Computed values

With PBEsol, we obtain for the band of the Si-O stretch of OH bonded to Si (mixed with the motion of the slab's own bonds; the lower in wavenumber of 2 such; one mode per cell) at the reacting site before the step O-HfCl3* + MeNH2 → O-HfCl2(NHMe)* + HCl (earlier: HfCl4 binds at O-H and loses Cl as HCl) on Q³ α-cristobalite SiO₂(101) surface (4.9 SiOH nm⁻²) (1.6 nm² cell) (remark: not checked against measurements; rough, from few k-points) an IR intensity per cell summed over both in-plane directions of 120 km/mol.